First-principles data

With r2SCAN+D3(BJ), we obtain for monoclinic C$_2$H$_9$N$_4$Te$_4$P [Cc, #9] (at p = 2.5 GPa) a min. optical phonon freq. at Γ (imag. as negative) of 16.53 cm-1. Calculations on trigonal beryllium cadmium oxide BeCd$_5$O$_6$ [P3m1, #156] with SevenNet-l3i5 (machine-learned potential) yield a min. optical phonon freq. at Γ (imag. as negative) of -325.1 cm-1. With DFT-r2SCAN, we obtain for orthorhombic Lu$_3$Si$_5$N$_9$O [Pbcm, #57] a min. optical phonon freq. at Γ (imag. as negative) of 36.55 cm-1. With PET-OMat-S (machine-learned potential), we obtain for VRuCoCd [P4mm] a min. optical phonon freq. at Γ (imag. as negative) of 110.5 cm-1.